DFT results

## tetragonal Ba-Mg-In-Al compound Ba2Mg3In4Al [P-4m2, tetragonal], Pb_In defect (site 3 of 3), 1 in every 16 substituted
PBEsol results
energy of substitution: -0.13 eV

## hexagonal barium molybdenum oxide (BaMoO3) [P6_3/mmc, hexagonal], Sc_Mo defect, 1 in every 8 substituted
HSE06 results
remark: doubtful: it includes the strain energy of another functional's geometry
energy of substitution: -4.77 eV